Calculated properties

Crystal, Symmetry, System, Method, Result
MoNbSi2, R-3m, constrained to the TaNbSi2 lattice, r²SCAN, DOS near EF (about ±0.2 eV) 0.872 states/eV per atom; ⟨vF⟩ 3.922 10⁵ m/s
FePtSb, P-62m, -, GGA-PBE, DOS near EF (about ±0.2 eV) 1.099 states/eV per atom; spin polarisation of the electronic states near the Fermi level -57.79 %; largest atomic spin magnetic moment 2.646 μB